Simulation summary

crystal, space group, method, result
ordered InSe₀.₅S₀.₅, R3m, DFT (LDA), direction-averaged hole mass mh (harmonic mean) 0.142 mₑ; Voigt–Reuss–Hill shear modulus 19.75 GPa; Young's modulus (Voigt–Reuss–Hill average) 50.49 GPa; C11 77.99 GPa; C12 27.79 GPa
ordered W₀.₅Mo₀.₅Se₀.₂₅Te₁.₇₅, P3m1, vdW-DF-cx, direction-averaged hole mass mh (harmonic mean) 1.297 mₑ